Calculated properties

r2SCAN+D3(BJ) predicts that CaYIr2Ga (Imm2) has a ΔEf of -0.8 eV per atom.
DFT-r2SCAN predicts that Cu4ZnCdSn2S8 (C2) has a ΔEf of -0.6 eV per atom.